free-standing (011) slab of polar orthorhombic (Pca21) Hf0.5Zr0.5O2 with 8 cation layers, polar axis c, Hf and Zr in alternate planes, with 2 × (F⁻ added on the positive face and O replaced by F on the negative face) per 37 Å² cell / HSE06 on r2SCAN+rVV10 geometries (remark: this method missed its lab check; it may have no barrier to the lower form; only metastable; the k-mesh can miss a band edge) / ionisation energy (from the bulk band edge, polarization's positive face) 6.85 eV / ionisation energy (from the bulk band edge, polarization's negative face) 6.59 eV
suspended 6-cation-layer-thick membrane cut parallel to the (101) plane of polar orthorhombic HfO2 (Pmn2_1), indexed on a 3.4 × 5.1 × 3.8 Å cell, with 1 H2O taken up on each face per 26 Å² cell, faces named by its polarization as cut / HSE06 on r2SCAN+rVV10 geometries (remark: not checked against measurements; the film left that phase as it relaxed, and what it became depends on the search; sensitive to the arrangement of H; the k-mesh can miss a band edge) / ionisation energy (polarization's positive face) 7.44 eV / ionisation energy (polarization's negative face) 7.78 eV / electron affinity (polarization's positive face) 1.52 eV / electron affinity (polarization's negative face) 1.86 eV / computed band gap (counting any surface states) 5.92 eV
freestanding (001)-oriented antipolar Pbca ZrO2 thin film with a thickness of 6 cation layers, indexed on a 10.1 × 5.3 × 5.1 Å cell, with 2 × (O replaced by NH) on each face per 53 Å² cell / one-shot HSE06 on r2SCAN+rVV10 orbitals and geometries (remark: not checked against measurements; sensitive to the arrangement of H; the k-mesh can miss a band edge) / ionisation energy (mean of both faces) 7.13 eV / electron affinity (mean of both faces) 2.41 eV / computed band gap (counting any surface states) 4.73 eV